DFT-r2SCAN predicts that a (10-10)-oriented ZnMg2As2 surface in #156 (outermost layer half a layer of Mg, subsurface ZnAs, from the bulk band edges) has a VBM depth below vacuum of 4.14 eV.